We ran r2SCAN+rVV10 on the band of the C-C stretch of CH bonded to two C and Ru (mixed with the bend of CH bonded to two C and Ru; the lower in wavenumber of 2 such; 2 modes per cell) at the reacting site before the step O-Ru(EtCp)* + N2H4 → O-Ru(NHNH2)* + EtCpH (earlier: Ru(EtCp)(dmpd) binds at O-H and loses dmpd as Hdmpd; dmpd = 2,4-dimethylpentadienyl) on α-cristobalite SiO2(101) surface with 4.9 single silanol groups per nm² (cell covering 1.6 square nanometres) and found that its mean length of the stretching bonds is 1.434 Å, its Cartesian force constant between the bond's two atoms (along the bond) is 27.6 eV/Å² and its share of the named motion in the band is 60 %.
When the band of the N-C stretch of CH3 bonded to N (mixed with the N-C stretch of CH2 bonded to C and N; C-C stretch of CH3 bonded to C; one mode per cell) at the reacting site after the step N-Hf(NH2)(NEtMe)2* + NH3 → N-Hf(NH2)2(NEtMe)* + HNEtMe (earlier: Hf(NEtMe)4 binds at N-H and loses NEtMe as HNEtMe, then NH3 replaces the grafted group's NEtMe with NH2, releasing HNEtMe) on β-Si3N4(0001) with 6.0 NH2 and 6.0 NH per nm² (1.5 nm² cell) is calculated with DFT-PBEsol (remark: the product may have lower forms), the mean length of the stretching bonds is 1.447 Å.
We ran DFT-PBEsol on the band of the symmetric Si-C stretch of CH3 bonded to Mo and Si (one mode per cell) at the reacting site before the step Cl* + SiMe3* → SiMe3Cl (earlier: SiMe3Cl dissociates at its bond to Cl) on bare Mo(110) (1.1 nm² cell) and found that its mean length of the stretching bonds is 1.919 Å.
When the band of the symmetric Si-H stretch of SiH3 bonded to Si (one mode per cell) at the reacting site after the step Si2H6(g) → Si2H5* + H* (at two neighbouring top atoms (bare Si and bare Si)) on Si(111) slab with H atoms on the remaining surface sites (cell covering 1.2 square nanometres) is calculated with r2SCAN+rVV10 (remark: the product may have lower forms), the mean length of the stretching bonds is 1.486 Å and the Cartesian force constant between the bond's two atoms (along the bond) is 16.6 eV/Å².
When the band of the O-H stretch of hydrogen-bonded OH bonded to Ga and In (the higher in wavenumber of 2 such; one mode per cell) at the reacting site before the step O-H* + O-SiH2(NEt2)* → (O)2SiH2* + HNEt2 (earlier: SiH2(NEt2)2 binds at O-H and loses NEt2 as HNEt2) on amorphous InGaZnO4 with a surface OH density of 6.9 nm⁻² (cell covering 1.2 square nanometres) is calculated with rev-vdW-DF2 (remark: one small patch, and a learned potential made the glass), the mean length of the stretching bonds is 0.994 Å.
We ran rev-vdW-DF2 on the band of the antisymmetric C-H stretch of CH2 bonded to C and Ru (one mode per cell) at the reacting site after the step Pt(MeCp)Me3 → C9H15Pt* + H* (Pt(MeCp)Me3 dissociates at a C-H bond of the ring's methyl) on clean Ru(0001) surface (cell covering 1.0 square nanometres) (remark: the product may have lower forms) and found that its mean length of the stretching bonds is 1.099 Å.
We ran rev-vdW-DF2 on the band of the C-C stretch of CH bonded to two C and Ir (mixed with the bend of CH bonded to two C and Ir; the lower in wavenumber of 2 such; one mode per cell) at the reacting site after the step RuCp2 → Ru(C5H5)* + C5H5* on Ir(111) + 1/4 ML O (fcc hollows, 2×2) (cell covering 1.0 square nanometres) (remark: the product may have lower forms) and found that its mean length of the stretching bonds is 1.479 Å.
We ran r2SCAN+rVV10 on the band of the O-H stretch of hydrogen-bonded OH bonded to two Hf (the higher in wavenumber of 2 such; one mode per cell) at the reacting site after the step O-H* + O-Hf(OH)3* → (O)2Hf(OH)2* + H2O (earlier: HfCl4 binds at O-H and loses Cl as HCl, then H2O replaces the grafted group's Cl with OH, releasing HCl (three times)) on OH-covered monoclinic HfO2(-111) (2.3 terminal OH nm⁻², 2.3 bridging OH nm⁻²) (cell covering 1.3 square nanometres) (remark: the product may have lower forms) and found that its mean length of the stretching bonds is 0.970 Å, its Cartesian force constant between the bond's two atoms (along the bond) is 45.1 eV/Å² and its hydrogen-bond length from H to O is 1.94 Å.
We ran r2SCAN+rVV10 on the band of the antisymmetric N-C stretch of CH3 bonded to N (mixed with the rock of CH3 bonded to N; the lower in wavenumber of 2 such; one mode per cell) at the reacting site after the step N-H* + Hf(NMe2)4 → N-Hf(NMe2)3* + HNMe2 on AlN(10-10) surface with each top-layer Al capped by one NH2 and each top-layer N by one H (cell covering 0.9 square nanometres) (remark: the product may have lower forms) and found that its mean length of the stretching bonds is 1.454 Å.